First-principles data

With DD-r2SCANH, we obtain for Mg incorporated on the Ag sublattice (Mg(Ag)) (5-fold site) in Ag2Cr2O7 (#2) (1 of 8 replaced) (remark: doubtful) a calculated widest band gap in the vicinity of the Fermi level of 1.709 eV. With DD-RSH-CAM, we obtain for a neutral Ni vacancy in SrNi2As2O8 (R-3) (52-atom cell) a calculated widest band gap in the vicinity of the Fermi level of 4.821 eV, a calculated energy of the lowest unoccupied state relative to the highest occupied state of 0.798 eV, a cell spin magnetic moment of 12 Bohr magnetons and a largest single-site spin moment (m_max) of 1.842 Bohr magnetons. With GGA-PBEsol, we obtain for RbKZnGe (#38) a calculated widest band gap in the vicinity of the Fermi level of 0.326 eV and a calculated energy of the lowest unoccupied state relative to the highest occupied state of 0.326 eV. Calculations on O substituting for N (site 7 of 8) in YSc4In3N8 (Cm) (1 in 16) with HSE yield a calculated widest band gap in the vicinity of the Fermi level of 2.252 eV and a calculated energy of the lowest unoccupied state relative to the highest occupied state of 0.000 eV. Calculations on Sc5Al3N8 (#10) with EV93 yield a calculated widest band gap in the vicinity of the Fermi level of 0.602 eV and a calculated energy of the lowest unoccupied state relative to the highest occupied state of 0.602 eV. Calculations on a neutral Sr vacancy (site 1 of 2) in NaSr2InBr6 (R3) (30-atom cell) with rev-vdW-DF2 yield a calculated widest band gap in the vicinity of the Fermi level of 1.908 eV and a calculated energy of the lowest unoccupied state relative to the highest occupied state of 1.908 eV. With GFN1-xTB (tight binding), we obtain for Sb incorporated on the Si sublattice (Sb(Si)) (site 1 of 4) in SnSi4C5 (#156) (1 of 16 replaced) a calculated widest band gap in the vicinity of the Fermi level of 1.508 eV and a calculated energy of the lowest unoccupied state relative to the highest occupied state of 0.000 eV. With HSE, we obtain for BaWO4 (C2/c) a calculated widest band gap in the vicinity of the Fermi level of 6.418 eV and a calculated energy of the lowest unoccupied state relative to the highest occupied state of 6.418 eV.